DFT results

| crystal | symmetry | system | method | result |
|---|---|---|---|---|
| indium tin iodide (InSn2I5) | I4/mcm | - | DD-r2SCANH with spin-orbit coupling | calculated electronic band gap 2.10 eV |
| lithium cobalt hydride (Li4CoH5) | I4/m | face: (0 0 1) | r2SCAN, with faces that a learned potential relaxed and DFT didn't | formation energy of a 5 nm nanoparticle from MLIP-relaxed slabs (no DFT relaxation) -0.347 eV atom⁻¹ |